Simulation summary

crystal & space group & functional & remark & result \\
\hline
YBiPuO2 & I4mm & r2SCAN meta-GGA & - & d$_{NN}$(Y–O) 2.24 Å; d$_{NN}$(Pu–O) 2.30 Å; d$_{NN}$(Bi–Pu) 3.52 Å \\
La3CoPd & P21/c & r2SCAN meta-GGA & - & La 5d partial density of states at the Fermi level per eV per La atom 0.82; La 4f partial density of states at the Fermi level per eV per La atom 0.090; Co 3d partial density of states at the Fermi level per eV per Co atom 0.47; Pd 4d partial density of states at the Fermi level per eV per Pd atom 0.12 \\
Ce2Rh2Tl & P4/mbm & r2SCAN meta-GGA & - & zz component of the Rh electric-field-gradient tensor in its principal axis system 9.80 ×10²¹ V/m²; asymmetry parameter of the electric field gradient at Rh 0.88; zz component of the Tl electric-field-gradient tensor in its principal axis system 18.9 ×10²¹ V/m²; asymmetry parameter of the electric field gradient at Tl 0.00 \\
ZrOF$_{2}$ (zirconium oxydifluoride) & Pnna & HSE06 hybrid DFT & - & calculated band-gap energy 6.32 eV \\
Rb$_{3}$Sr$_{3}$IO$_{8}$ & R$\bar{3}$m & r2SCAN with spin–orbit coupling & - & magnitude of the valence-band spin splitting 0.00 meV; VB spin-splitting coefficient α 0.00 eV Å; energy separation of the spin-split conduction bands 0.00 meV; linear spin-splitting coefficient of the conduction band 0.00 eV Å \\
VNiGe & Pnma & r2SCAN meta-GGA & - & C11 220 GPa; C12 123 GPa; C13 90.3 GPa; C22 245 GPa; C23 106 GPa; C33 310 GPa \\
NiMnTaO$_{6}$ & P4$_{2}$nm & r2SCAN+U & - & zz component of the Ni electric-field-gradient tensor in its principal axis system -6.35 ×10²¹ V/m²; asymmetry parameter of the electric field gradient at Ni 0.10; magnitude of C$_{Q}$(Ni) 24.9 MHz; frequency of the uppermost Ni NQR line 12.5 MHz; zz component of the Mn electric-field-gradient tensor in its principal axis system 1.91 ×10²¹ V/m²; asymmetry parameter of the electric field gradient at Mn 0.85 \\
Ca$_{2}$ICl$_{3}$ & C2/m & r2SCAN+rVV10 & - & b-axis hole effective mass 0.43 m_e; hole effective mass at 4° from the c* axis 21 m_e \\
CaAgBi & P6$_{3}$mc & GW (G0W0@HSE06) & - & calculated band-gap energy 0.13 eV \\
Ba$_{2}$CuAs$_{3}$ & Fmmm & r2SCAN+rVV10 & - & Ba 5d partial density of states at the Fermi level per eV per Ba atom 0.13; Cu 3d partial density of states at the Fermi level per eV per Cu atom 0.070; As 4s partial density of states at the Fermi level per eV per As atom 0.036; As 4p partial density of states at the Fermi level per eV per As atom 0.39 \\
LiV(HPO$_{4}$)(PO$_{4}$) & P2$_{1}$ & HSE06 hybrid DFT & - & magnitude of the largest V magnetic moment within atomic spheres 0.77 μ_B \\
BaMgIrO$_{6}$ & P312 & r2SCAN meta-GGA & - & magnitude of C$_{Q}$(Mg) 1.21 MHz; frequency of the uppermost Mg NQR line 0.357 MHz; zz component of the O electric-field-gradient tensor in its principal axis system -9.00 ×10²¹ V/m²; asymmetry parameter of the electric field gradient at O 0.88; magnitude of C$_{Q}$(O) 5.57 MHz; frequency of the uppermost O NQR line 1.50 MHz \\
Cr$_{2}$SnGeO$_{8}$ & C2/m & r2SCAN+U & - & d$_{NN}$(Cr–O) 1.86 Å; d$_{NN}$(Ge–O) 1.87 Å; d$_{NN}$(Sn–O) 2.03 Å \\
WMo$_{3}$ & Cmmm & r2SCAN meta-GGA & metallic, and in good metals electrons carry most of the heat & electronic thermal conductivity κ$_{e}$ at 300 K estimated using the Wiedemann-Franz law 130 W m⁻¹ K⁻¹; Pugh's ductility index (B/G) 2.09; P-wave velocity V$_{P}$ 6.11 km/s; transverse wave speed c$_{T}$ 3.30 km/s; mean sound velocity v$_{m}$ 3.69 km/s; Debye temperature T$_{D}$ 438 K; lower limit of lattice thermal conductivity 1.1 W m⁻¹ K⁻¹ \\
La6InGe2 & Immm & r2SCAN meta-GGA & - & intraband plasma frequency 1.42 eV; root-mean-square Fermi velocity 1.82 ×10⁵ m/s; ρ$_{0}$ × λ 49.0 ×10⁻¹⁶ Ω m²; minimum plasma frequency 0.99 eV; largest principal plasma frequency 1.77 eV; ρλ product along the best axis 35.9 ×10⁻¹⁶ Ω m² \\
Zr$_{6}$BBi$_{2}$ & P$\bar{6}$2m & r2SCAN meta-GGA & - & avg. Bader charge (Zr) 0.89 e; avg. Bader charge (B) -2.02 e; avg. Bader charge (Bi) -1.67 e \\
Ca$_{2}$CoRhO$_{6}$ & P$\bar{1}$ & r2SCAN+U & - & Pugh's ductility index (B/G) 2.68; P-wave velocity V$_{P}$ 7.10 km/s; transverse wave speed c$_{T}$ 3.54 km/s; mean sound velocity v$_{m}$ 3.97 km/s; Debye temperature T$_{D}$ 528 K; lower limit of lattice thermal conductivity 1.6 W m⁻¹ K⁻¹ \\
Y$_{2}$Si$_{9}$B$_{36}$C & Cm & HSE06 hybrid DFT & - & calculated band-gap energy 1.86 eV \\
HgCd3Cl8 & R-3m & r2SCAN+rVV10 & - & atomic volume 24.9 Å³ per atom \\
CePd₆Bi & P4/mmm, tetragonal & r2SCAN meta-GGA & - & mean atoms-in-molecules (AIM) basin volume for Ce 16.6 Å3; mean atoms-in-molecules (AIM) basin volume for Pd 17.2 Å3; mean atoms-in-molecules (AIM) basin volume for Bi 19.6 Å3 \\
NpPt & Cmcm & r2SCAN meta-GGA & - & Np 6d partial density of states at the Fermi level per eV per Np atom 0.63; Np 5f partial density of states at the Fermi level per eV per Np atom 0.42; Pt 5d partial density of states at the Fermi level per eV per Pt atom 0.13 \\
Ca2Pd3Si2 & C2/m & r2SCAN meta-GGA & - & enthalpy of formation -0.78 eV atom⁻¹ \\
Ti$_{4}$TaMo & C2/m & r2SCAN meta-GGA & - & d$_{NN}$(Ti–Mo) 2.56 Å; d$_{NN}$(Ta–Mo) 2.80 Å \\
GaTe (gallium(II) telluride) & R3m & r2SCAN+rVV10 shifted to the HSE06 gap & - & n$_{⊥c}$ (λ = 589 nm) 3.41; index of refraction along c at a wavelength of 589 nm 3.27 \\
C15H15NO5 & P-1 & r2SCAN+rVV10 shifted to the HSE06 gap & - & RI (589 nm, ⊥ bc plane) 1.57; refractive index n at 40° from [010] (λ = 589 nm) 1.81; refractive index at 17° from [001] at a wavelength of 589 nm 2.09 \\
Cs$_{2}$DyTmSe$_{4}$ & P2/m & r2SCAN+rVV10 & - & VB1–VB2 splitting 0.00 eV \\
TaCrB & Pnma & r2SCAN meta-GGA & - & unscreened free-electron (Drude) plasma energy 3.38 eV; minimum unscreened ħω_p over polarizations 2.99 eV; lowest-energy plasmon 23.01 eV; solar absorptance α$_{s}$ (opaque) 43 %; visible light transmittance of a 10 nm film 19 %; width of the hyperbolic frequency range 0.00 eV \\
La$_{4}$C$_{5}$Cl$_{2}$ & C2/m & r2SCAN meta-GGA & - & enthalpy of formation -1.04 eV atom⁻¹ \\
ScGaAl & P$\bar{6}$m2 & r2SCAN meta-GGA & - & L* (CIELAB colour) 76; CIELAB a* 6; b* coordinate in CIELAB colour space -2; CIE 1976 a,b chroma 7 \\
Ti5C4N & Immm & r2SCAN meta-GGA & metallic, and in good metals electrons carry most of the heat & Pugh's ductility index (B/G) 1.29; P-wave velocity V$_{P}$ 10.5 km/s; transverse wave speed c$_{T}$ 6.47 km/s; mean sound velocity v$_{m}$ 7.14 km/s; Debye temperature T$_{D}$ 986 K; lower limit of lattice thermal conductivity 2.8 W m⁻¹ K⁻¹ \\
CaPt$_{3}$Al$_{6}$ & P2$_{1}$/m & r2SCAN meta-GGA & - & avg. Bader charge (Ca) 1.39 e; avg. Bader charge (Pt) -4.00 e; avg. Bader charge (Al) 1.77 e \\
KNaNbF$_{6}$ & C2/c & r2SCAN meta-GGA & - & magnitude of C$_{Q}$(Na) 1.07 MHz; frequency of the uppermost Na NQR line 0.533 MHz; zz component of the Nb electric-field-gradient tensor in its principal axis system -13.5 ×10²¹ V/m²; asymmetry parameter of the electric field gradient at Nb 0.50; magnitude of C$_{Q}$(Nb) 104 MHz; frequency of the uppermost Nb NQR line 17.0 MHz \\